First-principles data

Crystal	Case	Functional	Remark	Result
SiMe3(NEt2) adsorbed on amorphous SiO2 with 4.1 Si-CH3 per nm²	undissociated, 0.69 molecules/nm²	r²SCAN+rVV10	one small patch, and a learned potential made the glass	surface deformation energy 0.03 eV; energy cost of distorting the adsorbate from its free geometry to its adsorbed geometry 0.03 eV; adsorbate-slab interaction energy, excluding deformation energies -0.67 eV; E_ads,nl (nonlocal dispersion part of the adsorption energy) -0.55 eV
amorphous In-Ga-Zn-O (In:Ga:Zn = 4:2:3)	O atom (bonded to 2 In and 1 Zn; 3.25 Å from the defect) at interstitial H (charge -1; as H on metal; nearest metals Ga at 1.6 Å, Zn at 2.0 Å, In at 2.7 Å, Zn at 3.0 Å and Zn at 3.3 Å)	r2SCAN	such values missed their lab check; a learned potential made the glass; usually not the lowest form at this charge	electric quadrupole coupling constant C_Q of the O-17 nucleus -5.62 MHz; quadrupole asymmetry parameter η 0.89
clean ruthenium (0001) surface	methoxo(methyl)bis(methylcyclopentadienyl)hafnium adsorbed on a full inhibitor layer of bis(dimethylamino)dimethylsilane (bound by SiMe2(NMe2)2 → SiC6H17N2* + ½ H2; 1.9 per nm²), 1.57 nm² surface unit cell	r²SCAN+rVV10	not checked against measurements	molecular adsorption energy (negative if bound) -0.82 eV
AlFI* → AlF* + I* on the Al-terminated Al3Ti(110) surface	-	optB88-vdW//rev-vdW-DF2	this method puts whole depositions too far uphill	reaction energy for separately adsorbed reactants and products 0.31 eV
wet-etch reaction in which liquid water breaks the Si-Si bond of silicon modeled as a SiH(SiH3)(OH)-SiH3 cluster	associative pathway in pure water, 3 extra explicit H2O	ωB97M-V/SMD//B3LYP-D4	this method missed its lab check; the change with temperature is unreliable	Gibbs free energy of activation ΔG‡ at 80 °C for the greatest climb from the reactants or any previously reached minimum 109.0 kJ mol⁻¹; log10 of the pseudo-first-order Eyring rate constant per bond in s⁻¹ at 80 °C in pure water -3.3; Gibbs free energy of activation ΔG‡ at 160 °C for the greatest climb from the reactants or any previously reached minimum 122.4 kJ mol⁻¹; log10 of the pseudo-first-order Eyring rate constant per bond in s⁻¹ at 160 °C in pure water -1.8
tetragonal Hf0.5Zr0.5O2:Ga,Ta (P42/nmc, 3.12% Ga and 3.12% Ta relative to all cations)	stress-free, Hf15Zr15GaTaO64 SQS supercell, one configuration	r²SCAN+rVV10	this method missed its lab check	ΔE vs. Pca2_1 35.4 meV per formula unit
TiN(111) with a full monolayer of O at the next-layer N lattice sites and 1/3 ML H bonded to O	acetylacetone (enol) adsorbed, 0.93 nm² surface unit cell	rev-vdW-DF2//r²SCAN+rVV10	not checked against measurements	molecular adsorption energy (negative if bound) -0.96 eV
wurtzite AlN with Mg on 8.33% of the cation sites and Si on 8.33% of the cation sites	(0001) film at +2% biaxial strain, one quasi-random Al40Mg4Si4N48 cell	PBEsol	the same calculation in r2SCAN+rVV10 missed its lab check	piezoelectric coupling coefficient kt^2 13.6 %
Mo(NH)Br adsorbed on Mo/N-terminated β-Mo2N(001)	-	optB88-vdW//rev-vdW-DF2	the same calculation in rev-vdW-DF2 missed its lab check	formation energy referenced to solid Mo and gas-phase HBr, NH3 and H2 -1.99 eV
EI fragmentation SnF3(OH) + e⁻ → [OH]⁺ + SnF3 + 2e⁻ (gas phase)	-	PBE0-D3(BJ)//ωB97X-D3(BJ)	not checked against measurements	thermochemical threshold at 0 K 16.43 eV
reaction TiHF2(g) → TiF2(g) + H(g)	-	CCSD(T)//ωB97X-D3(BJ)	not checked against measurements	0 K bond dissociation energy 2.86 eV
baddeleyite-type HfO2	complex of a Si-on-Hf substitution and a H interstitial, charge 0, spin 1/2, about C1 symmetry, nucleus: O with 1 Si at 1.67 Å and 2 Hf at 2.13 to 2.18 Å, 1.67 Å from the atom with the most spin	HSE06	this charge is never the stable one	integrated p spin density inside the atomic PAW sphere 0.060 electrons
hydroxylated monoclinic ZrO2(-111), with 4.5 bridging OH per nm²	HfCl4 adsorbed on a full inhibitor layer of butanethiol (bound by BuSH + OH* → C4H9S* + H2O; 3.0 per nm²), less one molecule per cell,, 1.33 nm² cell	r²SCAN+rVV10	-	shortest chlorine–zirconium distance, from the molecule to the surface 2.68 Å; shortest distance from the molecule's Hf to an inhibitor's S 2.57 Å; shortest hafnium–oxygen distance, from the molecule to the surface 2.12 Å; height of the precursor Hf atom above the topmost heavy atom of the undisturbed layer -2.8 Å; sum of the Bader net atomic charges over the adsorbed molecule -0.18 e
h-BN	Ti interstitial	r²SCAN+rVV10	the spin is unsure; a lower state may be missing	Ti site-projected magnetic moment inside the PAW augmentation sphere, defect charge 0 1.35 μB; Ti site-projected magnetic moment inside the PAW augmentation sphere, defect charge -1 0.74 μB
reaction Hf(N(CH3)2)2N* → Hf(N(CH3)2)N* + N(CH3)2* on Hf/N-terminated HfN(100)	-	harmonic transition-state theory on optB88-vdW//rev-vdW-DF2	the same calculation in rev-vdW-DF2 missed its lab check on barriers; the saddle has no imaginary mode on a rigid slab; the program warned about an electronic state	log₁₀ of the forward rate constant kf (s⁻¹) at 200 °C -1.5; log₁₀ of the forward rate constant kf (s⁻¹) at 300 °C 1.0; log₁₀ of the forward rate constant kf (s⁻¹) at 400 °C 2.8
gaseous Ba(OH)⁻	singlet, anion of: hydroxobarium	ωB97X-D3(BJ)	-	harm. freq. (mode 1/4, ascending) 307 cm^-1; harm. freq. (mode 2/4, ascending) 316 cm^-1; harm. freq. (mode 3/4, ascending) 447 cm^-1; harm. freq. (mode 4/4, ascending) 3962 cm^-1
Ti substituting for Ru at the coincidence interface of RuAl(110) with Ti-terminated TiN(111)	substitutional at the most loosely packed Ru site, 1.64 nm² per solute, 13:21 supercell matching, rotation 11.3°, in-plane strain in TiN of 1.7% and -1.2%	r2SCAN	not checked against measurements; an idealized interface, with no sites tried inside the TiN	E_seg vs. substitutional solute in bulk RuAl (E_seg < 0: segregation favored) 0.62 eV
SiMe2(NMe2)2 adsorbed on hydroxylated anatase TiO2(001), with 4.7 terminal OH per nm²	undissociated, 0.78 molecules/nm²	r²SCAN+rVV10	the real surface's reconstruction is left out; at best metastable, as a reacted form is lower in r2SCAN+rVV10	surface deformation energy 0.74 eV; energy cost of distorting the adsorbate from its free geometry to its adsorbed geometry 0.34 eV; adsorbate-slab interaction energy, excluding deformation energies -2.05 eV; E_ads,nl (nonlocal dispersion part of the adsorption energy) -0.62 eV
Si(100)-(2×1), with one Cl on each dimer atom	F atom (bonded to Si of the surface; F-surface Si 1.58 Å; one of 2 alike) of reacted NF3 (split into N (on Si) and 3 × F (on Si)), coverage 0.85 per nm²	r²SCAN on r²SCAN+rVV10 geometries	other products may be lower	initial-state Bader charge of F (no core hole) -0.84 e; final-state partial charge on F from Bader analysis, including the charge of the core hole -0.04 e; increase in the adsorbate's Bader electron population with the core hole (an overestimate of the charge transfer) 0.24; peak-to-peak variation of the initial-state fluorine 1s shift among like atoms 0.07 eV
one Pt atom on free-standing monolayer 1T-HfSe2 with one Se vacancy in the upper face	-	RPBE on r²SCAN+rVV10 geometries	not checked against measurements; leaving the opening costs more	crossing barrier from the upper face to the lower face, with the landed adatom as initial state 2.24 eV; permeation barrier through the sheet from the lower side, relative to the adsorption site where the atom lands 0.67 eV
fluorinated (010)-oriented beta-phase Ga2O3, fluorine areal density 11.6×10¹⁴ cm⁻²	reaction Ga(CH3)2* + F* → Ga vacancy + GaF(CH3)2(g) at a top Ga atom (originally bonded to 3 F and 2 O), surface unit cell of 1.37 nm²	rev-vdW-DF2//r²SCAN+rVV10	not checked against measurements; a state may be metastable; the surface is metastable, as it has a lower form	E_des of the etch product 2.83 eV
Pd at the Σ3 (111)[1-10] symmetric tilt grain boundary in fcc Cu	one solute atom per 0.66 nm²	r2SCAN	this method missed its lab check	lowest segregation energy, referenced to a substitutional site in bulk Cu (negative values favour segregation) 0.01 eV
amorphous Ga-Zn oxide (Ga:Zn = 5:1)	Ga atom (neighbours O at 1.79, 1.84 and 1.90 Å; nearest metal Ga at 2.66 Å; 2.11 Å from the defect) with the most spin in its sphere at an O vacancy (charge +1; the missing O was bonded to 3 Ga; nearest metals Ga at 1.9 Å, Ga at 2.1 Å, Ga at 2.4 Å, Ga at 2.4 Å and Ga at 3.2 Å)	r2SCAN	a learned potential made the glass; this form is never the stable one in HSE06	integrated s spin density within the atom's PAW sphere 0.057 electrons; p component of the local spin magnetization in the PAW sphere 0.091 electrons; d-projected spin population within the atomic PAW sphere 0.017 electrons
non-crystalline In-Zn oxide of metal composition In:Zn = 1:3	O atom (bonded to 4 Zn; 3.39 Å from the defect) at an O vacancy (charge +2; the missing O was bonded to 1 In and 3 Zn; nearest metals Zn at 1.9 Å, In at 2.6 Å, Zn at 2.7 Å, Zn at 2.7 Å and Zn at 3.1 Å)	r2SCAN	such values missed their lab check; a learned potential made the glass	electric quadrupole coupling constant C_Q of the O-17 nucleus -2.38 MHz; quadrupole asymmetry parameter η 0.56